wurtzite CdSe (space group #186), +1% (10-10) biaxial strain | mBJ | theoretical smallest direct gap 1.894 eV; vs measured: unstrained CdSe (P63mc): band gap = 1.7 eV (300 K)
In₆N₅As (space group #157) | HISS | theoretical smallest direct gap 0.910 eV
CoIr₃Sb₄Te₄ (space group #146) | LDA | theoretical smallest direct gap 0.828 eV
GaB₂As₃ (space group #44) | PBEsol | theoretical smallest direct gap 0.681 eV
MgCd3S2Te2 (space group Cm) | r2SCAN50 | theoretical smallest direct gap 4.011 eV
GaNbO4 (space group F-43m) | WC | theoretical smallest direct gap 5.229 eV
thortveitite-type Sc₂Ge₂O₇, +3% biaxial strain in (100), no Poisson relaxation | r2SCAN+D3(BJ)-ATM | theoretical smallest direct gap 4.734 eV
Lu₂PbBr₂ (space group #166) | HISS | theoretical smallest direct gap 1.259 eV
Na₂Hf₂O₅ (space group #12), uniaxial [100] strain of +1.5% | DD-PBE0 | theoretical smallest direct gap 6.673 eV
CaHN (space group Pnma), on the lattice of SrHN | GW (G0W0@PBE) | theoretical smallest direct gap 2.937 eV
KSrRhF₆ (space group #149), +1% (11-20) biaxial strain | PBEsol | theoretical smallest direct gap 1.995 eV
PtHgF₆ (space group #148) | GW (G0W0@r2SCAN) | theoretical smallest direct gap 4.390 eV
Ag₂GaAlS₄ (space group #82) | HSE06 | theoretical smallest direct gap 2.713 eV
Ge₂BiGaTe₅ (space group #8), with the lattice vectors of Ge₂BiSbTe₅ | B1WC | theoretical smallest direct gap 1.115 eV
Mg₆SnO₈ (space group #225) | r2SCAN | theoretical smallest direct gap 4.666 eV
AuIrS2 (space group R-3m), -1% uniaxial strain along [0001] | HSE06 | theoretical smallest direct gap 2.652 eV | energy relative to the unstrained cell 1.619 meV/atom | uniaxial stress, positive in tension -2.676 GPa